First-principles data

compound	space group	system	theory	result
post-perovskite MgO₃Si	-	+1% [010] uniaxial strain	r2SCAN	maximum distance from Si to its first-shell neighbors 1.807 Å; average Poisson strain -0.115 %
ordered Sn₀.₂₅Si₀.₂₅Ge₀.₅	Fmm2, #42	+1.5% isotropic strain within the (010) plane	r2SCAN	maximum distance from Si to its first-shell neighbors 2.591 Å; strain perpendicular to the (010) plane -1.218 %
orthorhombic tridymite (O₂Si)	C222₁, #20	+0.8% [100] uniaxial strain	HSE06	maximum distance from Si to its first-shell neighbors 1.610 Å; average Poisson strain 0.171 %